Calculated properties

[PET-OMat-S (machine-learned potential)] MgRh3In2 (P-3m1, No. 164): VRH shear modulus G = 70.80 GPa, Hill-averaged Young's modulus = 181.6 GPa, c11 = 239.8 GPa, c12 = 92.71 GPa, c13 = 83.83 GPa, c33 = 253.5 GPa
[r2SCAN+rVV10] RuNiGaAl (Pmmm, No. 47), Sn_Al, x_Sn = 25%: DOS within ~0.4 eV of EF = 0.371 states/eV per atom
[HSE06 hybrid DFT] Ti8Al2C3N3 (P-3m1, No. 164), O_N (site 2 of 2), x_O = 11.1%: DOS within ~0.4 eV of EF = 0.251 states/eV per atom
[r2SCAN+SOC] HfTi4C2N3 (C2/m, No. 12), neutral V_N (next to 1 Hf and 5 Ti), 30-atom host supercell: DOS within ~0.4 eV of EF = 0.324 states/eV per atom
[HISS] Mg3RuPd2Sn3 (P-62m, No. 189), (10-10) facet, 13.1-Å-thick slab: calculated E_gap = 0.00 eV
[r2SCAN meta-GGA] Sr3Pd4Sb4 (Pmmm, No. 47): unit-cell edge length a = 4.512 Å, b-axis length = 4.632 Å, c = 13.44 Å
[HISS] Hf2ZnIn (P4/mmm), (110) surface, 4.3 Å film: work function φ = 3.72 eV
[r2SCAN+rVV10] Ir5In2Sn5 (I4mm, No. 107), Pb_In, 1 of 6 replaced (remark: doubtful: the average over energy may be far from the value at the Fermi level itself, and can even change the other way): DOS within ~0.4 eV of EF = 0.385 states/eV per atom